HSE06 predicts that Al on Ga's site next to Zn on Ga's site in wurtzite GaN (space group P63mc) (net spin 1 μB at charge 0 and 0 μB at charge -1) (remark: such values missed their lab check) has an effective vibrational quantum ħΩ at charge 0 along the generalized coordinate Q between charge states 0 and -1 of 25 meV, an energy released on relaxing charge state -1 from the equilibrium geometry of charge state 0 to its own of 0.59 eV, a Huang–Rhys factor S for relaxation in charge state -1 from the geometry of charge state 0 of 13, an effective vibrational quantum ħΩ at charge -1 along the generalized coordinate Q between charge states 0 and -1 of 39 meV and an emission FWHM at 0 K for electron capture in charge state 0 of 0.43 eV.
r²SCAN gives a nitrogen interstitial in baddeleyite (O<sub>2</sub>Zr) (overall spin moment 1 μB when the defect charge is +2, 0 μB when it is +1) (remark: such values missed their lab check) an effective vibrational quantum ħΩ at charge +2 along the generalized coordinate Q between charge states +2 and +1 of 34 meV, an energy released on relaxing charge state +1 from the equilibrium geometry of charge state +2 to its own of 1.94 eV, a Huang–Rhys factor S for relaxation in charge state +1 from the geometry of charge state +2 of 33, an effective vibrational quantum ħΩ at charge +1 along the generalized coordinate Q between charge states +2 and +1 of 57 meV and an emission FWHM at 0 K for electron capture in charge state +2 of 0.48 eV.